formula & symmetry & method & result \\
\hline
hexagonal VMo$_{3}$Ru$_{4}$ & P-6m2, #187 & r2SCAN meta-GGA & density of states within about 0.2 eV of the Fermi energy 0.911 states/eV per atom; spin polarisation near the Fermi level -1.66 %; largest on-site spin moment 1.109 μB \\
hexagonal TiRhAl$_{2}$ & P-6m2, #187 & r2SCAN meta-GGA & density of states within about 0.2 eV of the Fermi energy 0.741 states/eV per atom; ⟨v$_{F}$⟩ 3.638 10⁵ m/s; VRH shear modulus G 78.31 GPa; Young's modulus (Voigt–Reuss–Hill average) 198.0 GPa; elastic tensor component C$_{11}$ 210.1 GPa; elastic tensor component C$_{12}$ 78.88 GPa \\